SCAN+rVV10 run on NiGaO3, (001) film, about 9 Å thick ({0001} on the underlying hexagonal axes) finished: electron affinity (EA) = 5.46 eV
HISS+SOC run on monoclinic CaMg5Se6(010) in C2/m, 5.9 Å thick film finished: electron affinity (EA) = 4.28 eV